Calculated properties

SOGGA predicts that a Mn-on-Fe substitution (MnFe) in Mg<sub>2</sub>FeTaO<sub>6</sub> in R3, #146 (1 in every 4 substituted) (remark: not the ground state; doubtful: it includes the strain energy of another functional's geometry) has an energy of substitution of -0.9 eV.

PBEsol gives a Sn-on-Zn substitution (SnZn) in Y<sub>4</sub>Au<sub>3</sub>Zn in P4/mmm, #123 (1 in every 4 substituted) an energy of substitution of -0.7 eV.

HSE06 predicts that an Au-on-Mg substitution (AuMg) in Mg<sub>2</sub>Sn<sub>2</sub>P<sub>3</sub>As in C2, #5 (1 in every 12 substituted) has an energy of substitution of 2.3 eV.

r²SCAN predicts that a Sb-on-Te substitution (SbTe) in Cu<sub>2</sub>ZnSiSe<sub>2</sub>Te<sub>2</sub> in C2, #5 (1 in every 12 substituted) has an energy of substitution of 1.0 eV.

PET-OMat-S (machine-learned potential) gives an Al-on-Ge substitution (AlGe) (site 2 of 5) in Sn<sub>6</sub>Ge<sub>5</sub>Si in P3m1, #156 (1 in every 15 substituted) an energy of substitution of 0.0 eV.

SevenNet-l3i5+D3(BJ) (machine-learned potential) gives an As-on-Sb substitution (AsSb) in In<sub>3</sub>AlP<sub>3</sub>Sb in Pm, #6 (1 in every 4 substituted) an energy of substitution of -0.6 eV.

SevenNet-0 (machine-learned potential) gives Ag substituting for Ca in CaLa2Se4 in P2/m (1 in 4) an energy of substitution of 4.0 eV.

HSE06+D3(BJ) predicts that I_{S} (site 2 of 3) in Re2S3Te in P-1 (1 out of 18) (remark: doubtful: it includes the strain energy of another functional's geometry) has an energy of substitution of 2.3 eV.